| Crystal | Space group | Case | Functional | Local moment on the As atom (charge 0, in its PAW sphere) [μB] |
|---|---|---|---|---|
| rhombohedral YOF | - | As(O) defect | r²SCAN | 0.36 |
| zincblende ZnS | F4̄3m, cubic | As(Zn) defect | r²SCAN | 0.35 |